Calculated properties

## MgFeGe2O6 [C2/c]
DFT (r2SCAN) results
line separation of the ⁵⁷Fe quadrupole doublet: 2.71 mm/s